PBEsol on HSE06 geometries run on hexagonal gallium(III) nitride, Fe–Sc complex (Fe(Ga)–Sc(Ga)), charge +1, spin 2, about C1 symmetry, nucleus: Ga with 4 N at 1.93 to 1.99 Å, 3.19 Å from the atom with the most spin (remark: the isotropic part lacks core polarization) finished: A_iso(⁶⁹Ga) = 15.9 MHz, anisotropic part (A∥ − a_iso)/2 of the ⁶⁹Ga hyperfine interaction = 1.86 MHz